First-principles data

ordered InAs₀.₂P₀.₈ (Cmc2₁, no. 36) by r²SCAN+rVV10 => shear modulus 32 GPa, Young's modulus 84 GPa
BeAl₂SiN₄ (I-4, no. 82) by r²SCAN+rVV10 => shear modulus 152 GPa, Young's modulus 372 GPa
magnesium mercury sulfide (Mg₂HgS₃) (Fdd2, no. 43) by r²SCAN => shear modulus 19 GPa, Young's modulus 51 GPa
CuIn₂PSe₂ (I-4m2, no. 119) by r²SCAN => shear modulus 26 GPa, Young's modulus 70 GPa
potassium bismuth oxide (KBiO₂) (C2/c, no. 15) by r²SCAN => shear modulus 19 GPa, Young's modulus 49 GPa
3R-LiTiS₂ by r²SCAN => shear modulus 46 GPa, Young's modulus 112 GPa
aluminum niobium oxide (AlNbO₃) (P-6m2, no. 187) by r²SCAN => shear modulus 139 GPa, Young's modulus 352 GPa
Ba₂ZnSbO₆ (Fm-3m, no. 225) by r²SCAN+rVV10 => shear modulus 44 GPa, Young's modulus 118 GPa
zirconium vanadium carbide (Zr₂V₂C₃) (C2/m, no. 12) by r²SCAN => shear modulus 135 GPa, Young's modulus 332 GPa
calcium mercury titanium oxide (CaHg₃Ti₄O₁₂) (Im-3, no. 204) by r²SCAN => shear modulus 86 GPa, Young's modulus 227 GPa
intermetallic Re₈CuAl₅ (P4/nmm, no. 129) by r²SCAN => shear modulus 145 GPa, Young's modulus 366 GPa
delafossite CuCoO2 (R-3m) by r²SCAN+U => shear modulus 74 GPa, Young's modulus 199 GPa
Co5Ga8 (P4/mmm) by r²SCAN => shear modulus 76 GPa, Young's modulus 190 GPa
B2 VRu (Pm-3m, no. 221) by r²SCAN => shear modulus 100 GPa, Young's modulus 264 GPa
ordered YGa₀.₅Al₂.₅ (P4/mmm, no. 123) by GGA-PBEsol => shear modulus 64 GPa, Young's modulus 151 GPa
zirconium tantalum carbide (ZrTaC₂) (R-3m, no. 166) by GGA-PBEsol => shear modulus 209 GPa, Young's modulus 505 GPa
PbSeO₃ (R3m, no. 160) by r²SCAN+rVV10 => shear modulus 24 GPa, Young's modulus 58 GPa
indium nitride (InN) (Pa-3, no. 205) by r²SCAN => shear modulus 61 GPa, Young's modulus 159 GPa
GeO2 (I41/amd) by r²SCAN => shear modulus 100 GPa, Young's modulus 257 GPa; vs lab value: GeO2 (amorphous, glass): Young's modulus 43.3 GPa; GeO2 (amorphous, vitreous): shear modulus 18.9 GPa (77 K)
bixbyite In2O3 (Ia-3) by r²SCAN+rVV10 => shear modulus 64 GPa, Young's modulus 172 GPa; vs lab value: In2O3 (phase not stated): Young's modulus 160.03 GPa (film, 298 K, crystallised by plasma bombardment at -800 V bias, on glass, 30 nm indentation depth, nanoindentation)
ZnAl₄ON₄ (R3m, no. 160) by r²SCAN => shear modulus 109 GPa, Young's modulus 277 GPa
LiAgGaAlO₄ (Pc, no. 7) by r²SCAN+rVV10 => shear modulus 35 GPa, Young's modulus 94 GPa
O1-NiO₂ by r²SCAN+rVV10 => shear modulus 54 GPa, Young's modulus 134 GPa
LiScTiB6 (P6mm) by r²SCAN => shear modulus 128 GPa, Young's modulus 298 GPa